Compound & Symmetry & Case & Functional & Remark & Energy of formation [eV] \\
\hline
InP & I-4m2, tetragonal & neutral Li interstitial, 32-atom supercell at +2% equibiaxial strain parallel to (001), In-rich growth conditions & optB88-vdW & doubtful: it includes the strain energy of another functional's geometry & -0.24 \\